{"formula": "ZrAuIn", "sg": "P-6m2", "xc": "PET-OMAD-S (machine-learned potential)", "volume [Å³/atom]": 20}
{"formula": "Mo2W2Se7S", "sg": "#8", "xc": "HSE06+D3(BJ)", "volume [Å³/atom]": 19}
{"formula": "CsLiSe", "sg": "P4/nmm", "xc": "r²SCAN", "volume [Å³/atom]": 29}
{"formula": "CdAg3", "sg": "P-6m2", "xc": "GGA-PBEsol", "volume [Å³/atom]": 17}
{"formula": "Ac4SeS3Cl4", "sg": "#215", "xc": "r²SCAN", "volume [Å³/atom]": 30}
{"formula": "Pd5Zn", "sg": "Cmmm", "xc": "MS-PBEl", "volume [Å³/atom]": 14}
{"formula": "NbRh2Hg", "sg": "#139", "case": "ε_biax = -2% in the (001) plane", "xc": "BEEF-vdW", "volume [Å³/atom]": 16}
{"formula": "CsAcSe2", "sg": "P63/mmc", "xc": "LDA", "volume [Å³/atom]": 36}